Ni3Th7 (space group P63mc, No. 186) by r2SCAN -> B0 75 GPa